First-principles data

With DFT (r2SCAN), we obtain for trigonal Hf$_{7}$N$_{4}$Ta (P3m1) (-0.8% (0001) biaxial strain) a volume of 15 Å^3/atom.
With DFT (r2SCAN), we obtain for monoclinic PbSe$_{5}$Sn$_{4}$ (C2/m) (+2.4% (001) biaxial strain) a volume of 29 Å^3/atom.